| formula | symmetry | experiment | theory | crystallographic density D_x [g/cm³] | mean NN distance [Å] | a-axis lattice constant [Å] | shortest interatomic distance involving Mn [Å] |
|---|---|---|---|---|---|---|---|
| Mn | Im-3m, #229 | Mn (cubic complex, I-43m): density 7.47 g/cm³ (298 K) | PBEsol | 8.785 | 2.381 | 2.749 | 2.381 |